Calculated properties

1. Cu(111) (clean surface), H2O adsorbed on a full inhibitor layer of pyrrole (bound by pyrrole → C4H4N* + ½ H2; 4.0 per nm²), 1.48 nm² cell: optB88-vdW//r2SCAN+rVV10 (remark: r2SCAN+rVV10 missed its lab check on layers' densities and losses; includes a rearrangement of the surface) E_ads of the molecule (negative = bound) -0.39 eV
2. W(110) (clean surface), (cyclopentadienyl)tris(dimethylamido)hafnium adsorbed on a full inhibitor layer of iodoethane (bound by EtI → C2H4* + I* + ½ H2; 2.7 per nm²), 1.48 nm² cell: rev-vdW-DF2//r2SCAN+rVV10 (remark: not checked against measurements) E_ads of the molecule (negative = bound) -0.65 eV
3. methylated amorphous SiO2 (a model of SiOCH), with 2.8 Si-CH3 and 1.4 OH per nm², 1,3-diisopropylimidazol-2-ylidene adsorbed, 1.45 nm² cell: optB88-vdW//r2SCAN+rVV10 (remark: not checked against measurements; one patch of a glass that a learned potential made; the slab may have a lower form) E_ads of the molecule (negative = bound) -1.13 eV
4. Ru(0001) (clean surface), bis(cyclopentadienyl)cobalt adsorbed, 1.01 nm² cell: optB88-vdW//r2SCAN+rVV10 (remark: not checked against measurements) E_ads of the molecule (negative = bound) -1.56 eV
5. a-Si3N4 with 4.3 NH2/nm² and 4.3 NH/nm², MoOF4 adsorbed on a full inhibitor layer of acetylacetone (enol) (bound by Hacac + NH2* → C5H7O2* + NH3; 3.4 per nm²), less one molecule per cell,, 1.16 nm² cell: HSE06-D3(BJ)//r2SCAN+rVV10 (remark: not checked against measurements; one patch of a glass that a learned potential made; the slab has a lower form) E_ads of the molecule (negative = bound) -1.14 eV
6. clean (100)-oriented TiN surface, MoCl5 adsorbed on a full inhibitor layer of butylamine (bound by BuNH2 → C4H10N* + ½ H2; 5.6 per nm²), 1.78 nm² cell: rev-vdW-DF2//r2SCAN+rVV10 (remark: not checked against measurements; the adsorbed precursor is ionized, so this holds only at about one per cell) E_ads of the molecule (negative = bound) -1.22 eV
7. amorphous HfO2 with 6.7 OH per nm², HfI4 adsorbed on a full inhibitor layer of butanethiol (bound by BuSH + OH* → C4H9S* + H2O; 3.3 per nm²), 1.19 nm² cell: HSE06-D3(BJ)//r2SCAN+rVV10 (remark: not checked against measurements; includes a rearrangement of the surface; one patch of a glass that a learned potential made) E_ads of the molecule (negative = bound) -1.68 eV
8. bare Mo(110), trimethylgallium adsorbed on a full inhibitor layer of butanethiol (bound by BuSH → C4H9S* + ½ H2; 5.9 per nm²), less one molecule per cell,, 1.54 nm² cell: rev-vdW-DF2//r2SCAN+rVV10 (remark: not checked against measurements) E_ads of the molecule (negative = bound) -0.36 eV